Simulation summary

With r2SCAN meta-GGA, we obtain for orthorhombic Ba2CuO3 [Immm] (uniaxially strained by +2.4% along [010]) a longest Cu–X distance (X = first-shell neighbor) of 2.107 Å and an average transverse strain of -0.641 %.
Calculations on orthorhombic Cu2SnTe3 [Imm2] (under an applied pressure of 3 GPa) with r2SCAN meta-GGA yield a longest Cu–X distance (X = first-shell neighbor) of 2.537 Å and a relative volume change of -5.042 %.